Computed values

Mg/Hf co-substituted wurtzite Al0.67Sc0.33N with cation-site fractions of 4.17% Mg and 4.17% Hf, stress-free, one Al28Sc16Hf2Mg2N48 SQS, homogeneous ferroelectric reversal along the path through the layered-hexagonal nonpolar reference by HSE06 on r²SCAN+rVV10 geometries (remark: not checked against measurements; probably an upper bound) → transition-state energy for polarization switching, relative to the initial polar state 51.9 meV per formula unit
polar Pca2₁ HfO2 with cation-site fractions of 6.25% Sr and 12.5% Ta, zero stress, single Hf26Ta4Sr2O64 SQS, homogeneous polarization switching via Pbcm, O ions crossing the cation planes by LDA (remark: not checked against measurements) → transition-state energy for polarization switching, relative to the initial polar state 146.3 meV per formula unit, energy difference between the reversed and initial states at fixed dopant positions -1.3 meV per formula unit, ferroelectric polarization Ps along c, half of the total reversal 2P_s 71.9 μC/cm²
polar orthorhombic HfO2 (space group 29) with cation-site Er at 6.25% and compensating O vacancies on 1.56% of the O sublattice, (111)-oriented film at 0% biaxial strain, single Hf30Er2O63 special quasirandom structure, lowest unconstrained polarization-switching path found for 32 formula units by PBEsol (remark: not checked against measurements) → transition-state energy for polarization switching, relative to the initial polar state 45.1 meV per formula unit
Hf-doped wurtzite ZnO with Hf on 4.17% of cation sites and charge-compensating vacancies on 4.17% of cation sites, stress-free, one Zn44Hf2O48 SQS, homogeneous ferroelectric reversal along the path through the layered-hexagonal nonpolar reference by PBEsol (remark: not checked against measurements) → transition-state energy for polarization switching, relative to the initial polar state 84.1 meV per formula unit, energy difference between the reversed and initial states at fixed dopant positions 12.6 meV per formula unit, ferroelectric polarization Ps along c, half of the total reversal 2P_s 77.6 μC/cm²
polar orthorhombic Pca21 phase of ZrO2 with sulfur on 1.56% of the anion sites, uniform switching with interconversion of polar and spacer layers, Zr32O63S supercell, no external stress by LDA (remark: not checked against measurements; the saddle didn't fully converge) → transition-state energy for polarization switching, relative to the initial polar state 54.2 meV per formula unit
Mg/Hf co-substituted wurtzite AlN with cation-site fractions of 8.33% Mg and 8.33% Hf, -3% biaxially strained (0001) film, disorder represented by a single Al40Mg4Hf4N48 SQS, concerted polarization flip through the flat-layered hexagonal structure by LDA (remark: not checked against measurements) → transition-state energy for polarization switching, relative to the initial polar state 539.7 meV per formula unit, energy difference between the reversed and initial states at fixed dopant positions 6.7 meV per formula unit, ferroelectric polarization Ps along c, half of the total reversal 2P_s 142.4 μC/cm²
polar orthorhombic (Pca21) ZrO2, (101) film, +2% biaxial strain, homogeneous switching with exchange of the polar and spacer layers by HSE06 on r²SCAN+rVV10 geometries (remark: not checked against measurements) → transition-state energy for polarization switching, relative to the initial polar state 24.0 meV per formula unit
polar orthorhombic (Pca21) HfO2 with Ca on 6.25% of the cation sites and compensating vacancies on 3.12% of the O sites, (111) film at -2% biaxial strain, one quasi-random Hf30Ca2O62 cell, uniform polarization reversal with oxygen crossing the cation planes, through Pbcm by PBEsol (remark: not checked against measurements) → transition-state energy for polarization switching, relative to the initial polar state 140.6 meV per formula unit, energy difference between the reversed and initial states at fixed dopant positions 1.3 meV per formula unit, ferroelectric polarization Ps along c, half of the total reversal 2P_s 63.7 μC/cm²
polar Pca2₁ HfO2 with cation-site fractions of 6.25% Y and 6.25% Ta, 0% biaxially strained (001) film, disorder represented by a single Hf28Y2Ta2O64 SQS, concerted polarization flip along the tetragonal pathway by LDA (remark: not checked against measurements) → transition-state energy for polarization switching, relative to the initial polar state 67.3 meV per formula unit, energy difference between the reversed and initial states at fixed dopant positions -3.5 meV per formula unit, ferroelectric polarization Ps along c, half of the total reversal 2P_s 56.1 μC/cm²
Pca2_1 HfO2:(La,Y) with 3.12% La and 3.12% Y on the cation sublattice and 1.56% charge-compensating V_O on the O sublattice, stress-free, single Hf30LaYO63 special quasirandom structure, lowest-barrier path found without constraints for polarization reversal in 32 formula units by PBEsol (remark: not checked against measurements) → transition-state energy for polarization switching, relative to the initial polar state 47.9 meV per formula unit
polar orthorhombic ZrO2 (S.G. 29, Pca21), 3.12% O site vacancies, uncompensated, (001) film at +2% biaxial strain, Zr32O62 cell, lowest unconstrained path found for polarization reversal in 32 formula units by HSE06 on r²SCAN+rVV10 geometries (remark: not checked against measurements; the path passes a structure below both polar states; a path that begins at a vacancy wasn't tried) → transition-state energy for polarization switching, relative to the initial polar state 8.0 meV per formula unit
polar Pca2₁ HfO2 with cation-site fractions of 3.12% Ba and 6.25% Ta, zero stress, single Hf29Ta2BaO64 SQS, homogeneous polarization switching via Pbcm, O ions crossing the cation planes by r²SCAN+rVV10 (remark: not checked against measurements) → transition-state energy for polarization switching, relative to the initial polar state 147.9 meV per formula unit, energy difference between the reversed and initial states at fixed dopant positions -0.3 meV per formula unit, ferroelectric polarization Ps along c, half of the total reversal 2P_s 67.4 μC/cm²
polar orthorhombic (Pca21) Hf0.5Zr0.5O2 with La on 3.12% of the cation sites and H on 1.56% of the anion sites, stress-free, one quasi-random Zr16Hf15LaO63H cell, lowest unconstrained path found for polarization reversal in 32 formula units by r2SCAN (remark: not checked against measurements) → transition-state energy for polarization switching, relative to the initial polar state 61.6 meV per formula unit
Ca/Zr co-substituted wurtzite Al0.75Sc0.25N with cation-site fractions of 8.33% Ca and 8.33% Zr, stress-free, single Al28Sc12Zr4Ca4N48 special quasirandom structure, lowest-barrier path found without constraints for polarization reversal in 48 formula units by PBEsol (remark: not checked against measurements) → transition-state energy for polarization switching, relative to the initial polar state 43.7 meV per formula unit
polar orthorhombic HfO2 (space group 29) with cation-site In at 6.25% and compensating O vacancies on 1.56% of the O sublattice, uniform switching with polar-spacer interchange, (111) film, ε_biax = -2%, one quasirandom Hf30In2O63 cell by HSE06 on r²SCAN+rVV10 geometries (remark: not checked against measurements) → transition-state energy for polarization switching, relative to the initial polar state 38.9 meV per formula unit
polar orthorhombic (Pca21) Hf0.5Zr0.5O2 with Ho on 6.25% of the cation sites and compensating vacancies on 1.56% of the O sites, stress-free, one quasi-random Hf15Zr15Ho2O63 cell, uniform polarization reversal with the polar and spacer layers swapping roles by r²SCAN+rVV10 (remark: not checked against measurements) → transition-state energy for polarization switching, relative to the initial polar state 48.6 meV per formula unit, energy difference between the reversed and initial states at fixed dopant positions 16.4 meV per formula unit, ferroelectric polarization Ps along c, half of the total reversal 2P_s 48.8 μC/cm²
B4 Al0.67Sc0.33N with 4.17% P occupancy of the anion site, stress-free, one Al32Sc16P2N46 SQS, homogeneous ferroelectric reversal along the path through the layered-hexagonal nonpolar reference by r²SCAN+rVV10 (remark: not checked against measurements) → transition-state energy for polarization switching, relative to the initial polar state 152.3 meV per formula unit, energy difference between the reversed and initial states at fixed dopant positions 2.8 meV per formula unit, ferroelectric polarization Ps along c, half of the total reversal 2P_s 109.2 μC/cm²
polar Pca2₁ HfO2 with cation-site fractions of 3.12% Sr and 6.25% Ta, all stresses relaxed to zero, one SQS model Hf29Ta2SrO64, homogeneous (not domain-wall) switching with polar and spacer layers swapped by HSE06 on r²SCAN+rVV10 geometries (remark: not checked against measurements; may be too low, as this method's own top may lie elsewhere; another path to the same state is lower) → transition-state energy for polarization switching, relative to the initial polar state 34.2 meV per formula unit
wurtzite Al0.67Sc0.33N co-doped with Si on 2.08% of cation sites and C on 2.08% of anion sites, stress-free, one Al31Sc16SiCN47 SQS, homogeneous ferroelectric reversal along the path through the layered-hexagonal nonpolar reference by r2SCAN (remark: not checked against measurements) → transition-state energy for polarization switching, relative to the initial polar state 103.5 meV per formula unit, energy difference between the reversed and initial states at fixed dopant positions 1.4 meV per formula unit, ferroelectric polarization Ps along c, half of the total reversal 2P_s 110.5 μC/cm²
polar orthorhombic (Pca21) HfO2 with Y on 12.5% of the cation sites and W on 6.25% of the cation sites, stress-free, one quasi-random Hf26Y4W2O64 cell, uniform polarization reversal with the polar and spacer layers swapping roles by PBEsol (remark: not checked against measurements; another path to the same state is lower) → transition-state energy for polarization switching, relative to the initial polar state 67.9 meV per formula unit
polar Pca2₁ Hf0.5Zr0.5O2 with cation-site fractions of 3.12% Ge and 3.12% Ti, all stresses relaxed to zero, one SQS model Hf15Zr15GeTiO64, homogeneous (not domain-wall) switching with polar and spacer layers swapped by HSE06 on r²SCAN+rVV10 geometries (remark: not checked against measurements; may be too low, as this method's own top may lie elsewhere; another path to the same state is lower) → transition-state energy for polarization switching, relative to the initial polar state 18.6 meV per formula unit
Zn/Mo co-substituted wurtzite AlN with cation-site fractions of 25% Zn and 8.33% Mo, stress-free, single Al32Zn12Mo4N48 special quasirandom structure, lowest-barrier path found without constraints for polarization reversal in 48 formula units by r²SCAN+rVV10 (remark: not checked against measurements; an electronic state is unsure; a structure has almost no gap, so the k-mesh may be too coarse) → transition-state energy for polarization switching, relative to the initial polar state 89.5 meV per formula unit
Pca2_1 HfO2:(Gd,Si) with 12.5% Gd and 6.25% Si on the cation sublattice and 3.12% charge-compensating V_O on the O sublattice, stress-free, single Hf26Gd4Si2O62 special quasirandom structure, lowest-barrier path found without constraints for polarization reversal in 32 formula units by LDA (remark: not checked against measurements; the polar phase is strongly distorted; the path passes a structure below both polar states) → transition-state energy for polarization switching, relative to the initial polar state 22.7 meV per formula unit
Ca/Ti co-substituted wurtzite AlN with cation-site fractions of 16.7% Ca and 16.7% Ti, +3% biaxially strained (0001) film, disorder represented by a single Al32Ca8Ti8N48 SQS, concerted polarization flip through the flat-layered hexagonal structure by r2SCAN (remark: not checked against measurements) → transition-state energy for polarization switching, relative to the initial polar state 171.8 meV per formula unit, energy difference between the reversed and initial states at fixed dopant positions -4.8 meV per formula unit, ferroelectric polarization Ps along c, half of the total reversal 2P_s 103.7 μC/cm²